First-principles data

| Crystal | Space group | System | Theory | Remark | Result |
|---|---|---|---|---|---|
| Zn3WN4 | Pmn21 | temperature: 300, mass of: W, mass: 96.0 | Boltzmann equation in r²SCAN, with W's mass set to 96 | - | share of the lattice thermal conductivity that is tunnelling between modes at 300 K by the Boltzmann equation in r2SCAN, with one element's mass changed 0.85 %; share of the heat-carrying phonons' scattering that is by four-phonon collisions at 300 K by the Boltzmann equation in r2SCAN, with one element's mass changed 6.4 %; free path beyond which half of the heat is carried at 300 K by the Boltzmann equation in r2SCAN, with one element's mass changed 239.2 nm; lattice thermal conductivity along a at 300 K by the Boltzmann equation in r2SCAN, with one element's mass changed 30.49 W/(m K); lattice thermal conductivity along b at 300 K by the Boltzmann equation in r2SCAN, with one element's mass changed 28.64 W/(m K); lattice thermal conductivity along c at 300 K by the Boltzmann equation in r2SCAN, with one element's mass changed 35.25 W/(m K) |
| Zr3PdC | Cmcm | temperature: 300, mass of: C, mass: 36.0 | Boltzmann equation in the hybrid HSE06, with C's mass set to 36 | without scattering by electrons; metallic, and in good metals electrons carry most of the heat; the lattice part leaves out scattering by electrons, so may be too high | lattice thermal conductivity along b at 300 K by the Boltzmann equation in HSE06, with one element's mass changed 4.22 W/(m K); lattice thermal conductivity along c at 300 K by the Boltzmann equation in HSE06, with one element's mass changed 7.01 W/(m K) |
| calcium hafnium oxide Ca₂HfO₄ | Pbam, No. 55 | - | r2SCAN | - | density 5.84 g/cm³; energy above competing phases 3 meV/atom; cohesive energy 6.65 eV/atom |
| CuZn3Te4 | P-43m | - | the Boltzmann equation for a metal (r²SCAN, scaled by Ziman's formula, with PBEsol's spin-orbit correction) | - | phonon-limited resistivity at 77 K by Ziman's formula in r2SCAN, with any correction for spin-orbit coupling 7.10 μΩ cm |
| bismuth magnesium oxide BiMg₂O₄ | C2/m, No. 12 | - | r2SCAN | - | shear modulus 56 GPa; Young's modulus 145 GPa |
| γ′-Co₄N | - | - | r2SCAN | - | net magnetic moment 1.37 μB per atom |
| Hf₃B₃C | Cmcm, No. 63 | - | PBEsol | - | bulk modulus 236 GPa |
| mercury zinc telluride HgZn₂Te₃ | Cc, No. 9 | - | r2SCAN | - | theoretical least direct gap 0.92 eV |
| LuBi2O4Cl | P4/mmm | - | rev-vdW-DF2 | - | net magnetic moment 0.00 μB per atom |
| intermetallic Mn₂Pd₄AlSn (112̄3) | R3̄m, No. 166 | - | r2SCAN | - | work function 4.39 eV |
| intermetallic Ti₆RhGa₅ | Immm, No. 71 | - | r2SCAN | - | formation energy -0.57 eV per atom |
| calcium copper arsenide CaCuAs₂ | Pnma, No. 62 | - | r2SCAN | - | phonon-limited resistivity at 300 K along the best direction in r2SCAN 43.44 μΩ cm |
| hafnium titanium nitride HfTi₂N₂ | Immm, No. 71 | - | r²SCAN+rVV10 | - | width of the hyperbolic range of photon energy 0.00 eV; chroma C* 2; lightness L* 76; redness a* 1; yellowness b* -2; least plasma energy over polarisations 2.91 eV |
| titanium bismuth telluride Ti₃BiTe | P4/nmm, No. 129 | - | r2SCAN | - | formation energy -0.38 eV per atom |
| SnV4O12 | C2 | - | r2SCAN | - | electronic permittivity 3.78; lowest optical vibration 70 cm⁻¹; highest vibration at Γ, with the longitudinal shift 1075 cm⁻¹; largest principal refractive index 2.07; largest principal Born charge of V 5.88 e |
| yttrium gold antimonide Y₃Au₃Sb₄ | I4̄3d, No. 220 | - | phonons at Γ and the response to a field (r²SCAN) | - | static permittivity, as AMSET was given it 30.8; polar phonon's effective energy 14 meV |